Compound & Symmetry & Theory & Result \\
\hline
tetragonal sodium bismuth double tungstate & I-4, No. 82 & r2SCAN+rVV10 & net moment 0.0 μB per atom \\
rhombohedral GeMgSe2 & R-3m, No. 166 & HSE06 & calculated band gap 1.2 eV \\
orthorhombic cadmium diarsenide & Pna21, No. 33 & r2SCAN+rVV10 & net moment 0.0 μB per atom \\
In2ThO4 & P4/mmm & r2SCAN & bulk modulus 125 GPa \\